We ran r2SCAN+rVV10//rev-vdW-DF2 on the reaction CH2C(N)NC* → CH2CN* + CN* on Al/Ru-terminated RuAl(110) (remark: not checked against measurements; the slab's lower magnetic state isn't used) and found that its energy of reaction with all species adsorbed separately is -0.19 eV.
We ran RPBE//rev-vdW-DF2 on the TaI* → Ta* + I* elementary step on the (110) facet of Al₃Ta (Al termination, 9.3 C/nm² precoverage) (1.4 nm² cell) (remark: the surface itself rearranges; the layer rearranges into a lower form than its reference; the layer has a lower arrangement that the search missed; counts from the reactant's rearranged layer; the search may have missed a lower arrangement of the layer; may include a further rebuilding of the surface) and found that its activation barrier relative to the adsorbed reactant is 0.59 eV.
When a Zn atom (bonded to 4 O; 2.74 Å from the defect) at an O vacancy with one H 2.4 Å away (charge -1; as H on metal; the missing O was bonded to 4 Zn; the metals nearest to the vacant site are Zn at 1.6 Å, Zn at 1.6 Å, Zn at 1.8 Å, Zn at 2.3 Å and Zn at 3.2 Å) in amorphous oxide of Ga and Zn in the atomic ratio 1:5 is calculated with DFT (r2SCAN) (remark: not checked against measurements; a learned potential made the glass; the structure isn't a minimum in HSE06; it may ionize in a larger cell; metals trap two of the electrons, and in HSE06 such forms are almost never as stable as charge +1; without the cell's charged background, about 0.2 eV higher per unit of positive charge; with the core hole its sign may differ), the Zn 1s binding energy shift in the initial-state approximation, relative to the Zn mean in the pristine film is 0.15 eV and the initial-state zinc 1s core-electron binding energy minus that of the same atom without the defect is -0.03 eV.
We ran r2SCAN molecular dynamics on the recoil ejection of Mo from the surface of (110)-oriented molybdenum with 3.6 × 10¹⁴ fluorine atoms/cm² added to its bare surface (kick along the outward normal to the Mo atom, which has 10 Mo-Mo and 1 Mo-F bonds to the surface and lies 1.43 Å below the highest atom, 0.84 nm² cell at 0 K, one trajectory after a recoil of 8.331 eV) and found that its Mo kinetic energy perpendicular to the surface at 14.27 fs is 7.14 eV, its Mo kinetic energy perpendicular to the surface at 26.73 fs is 5.58 eV, its Mo kinetic energy perpendicular to the surface at 43.61 fs is 4.34 eV, its Mo kinetic energy perpendicular to the surface at 62.63 fs is 3.24 eV, its Mo kinetic energy perpendicular to the surface at 82.24 fs is 2.34 eV and its Mo kinetic energy perpendicular to the surface at 108.39 fs is 1.55 eV.
We ran DD-r2SCAN on Co replacing Y (CoY) in cubic yttrium oxide in Ia3̄ (on the Y site with 6 O neighbours at a mean 2.28 Å, net spin 3 μB at charge +1 and 4 μB at charge 0, in a metastable form at charge +1) (remark: the same atoms are lower as another defect) and found that its ΔQ (+1/0) is 2.54 amu^½ Å and its largest single-atom relaxation between charge states +1 and 0 is 0.31 angstrom.
When a near-interface Ge dangling bond (three O neighbours) with an extra F, GeO₂ on Ge(001) (3.6 Å into the amorphous GeO2 from interface 2) is calculated with hybrid DFT (HSE06) (remark: one site in one model), the spin-only total magnetic moment of the supercell, charge state 0 is 0.00 μB, the d(F–Ge), shortest bond of the F atom, q = 0 is 1.708 angstrom and the intrinsic atomic orbital charge, F atom, q = 0 is -0.52 e.
When the gas-phase dissociative ionization e⁻ + MoCp(NH2)2 → Mo(NH2)2 + Cp⁺ + 2 e⁻ is calculated with CCSD(T)//ωB97X-D3(BJ) (remark: not checked against measurements; a ground state's spin is unsure), the thermodynamic threshold (T = 0 K) is 11.89 eV.
We ran r2SCAN+rVV10 on a shorted capacitor of polar (Pca21) ZrO2 (001) between IrAl(110) electrodes (8 cation planes thick, CsCl-type IrAl strained to fit the film, abrupt single-domain model, polarization counted from cubic fluorite, polarized from bottom to top, with one O moved from the film's outermost layer into the electrode at the top interface, one per 80 Å², neutral cell, planes counted from the interface that the polarization points away from) (remark: not checked against measurements) and found that its g(EF) for cation layer 7 is 0.0051 per eV per cation and its g(EF) for cation layer 8 is 0.098 per eV per cation.
We ran RPBE on H diffusion along the Cu(111)/N-terminated WC-type TaN(0001) coincidence interface (matched at 4:3 surface cells, rotated by 30°, TaN strained by -0.6% and -0.6%) (remark: the same calculation in r2SCAN missed its lab check; an idealized interface) and found that its relative stability of substitutional H (energy above the lowest-energy H state there) is 0.00 eV and its relative energy of interstitial H, referenced to the most stable H state there is 0.55 eV.
We ran HISS on the In-Lu pair (InHf–LuHf) in monoclinic hafnium oxide (net spin 0 μB at charge 0 and 1 μB at charge -1) (remark: one charge is never the lowest (negative U); one vibration describes it poorly; such values missed their lab check) and found that its effective phonon energy ħΩ in charge state 0, along the 0/-1 configuration coordinate is 84 meV, its electron–phonon coupling strength (Huang–Rhys factor) in charge state -1, from the geometry of charge state 0 is 150 and its effective phonon energy ħΩ in charge state -1, along the 0/-1 configuration coordinate is 30 meV.
We ran DFT (r2SCAN) on interstitial H near the interface of SiO2 on the polar faces of 4H-SiC (model 3) (2.3 Å into the 4H-SiC from interface 2, the C face, (000-1), of 4H-SiC against SiO2, bonded to 1 C at charge +1, bonded to 3 Si at charge -1) (remark: one site in one model; its depth differs with its charge; the same calculation in HSE06 missed its lab check) and found that its spacing of the (q/q−1) and (q+1/q) charge transition levels, U_eff = ε(q/q−1) − ε(q+1/q), at q = 0 is -1.10 eV.
We ran LAK on r2SCAN geometries on a Zn atom (bonded to 4 O; 3.48 Å from the defect) at interstitial H (charge -1; as H on metal; nearest metals Zn at 1.6 Å, In at 1.9 Å, Ga at 3.4 Å, Zn at 3.5 Å and Zn at 3.5 Å) in amorphous oxide with a metal composition of In:Ga:Zn = 2:1:2 (remark: such values missed their lab check; a learned potential made the glass; usually not the lowest form at this charge) and found that its C_Q (e²qQ/h) of ⁶⁷Zn is 19.0 MHz.